Simulation summary

H2S adsorbed on θ-TaN(0001), with a full layer of NH in the places of the next N, coverage 1.12 per nm², intact by rev-vdW-DF2 (remark: not checked against measurements; an idealized termination) → electronic adsorption energy ΔE_ads, exothermic negative -0.22 eV
Ti(OiPr)4 adsorbed on bare anatase TiO2(101), coverage 0.52 per nm², intact by rev-vdW-DF2//r2SCAN+rVV10 (remark: not checked against measurements; at best metastable, as a reacted form is lower in r2SCAN+rVV10) → electronic adsorption energy ΔE_ads, exothermic negative -2.12 eV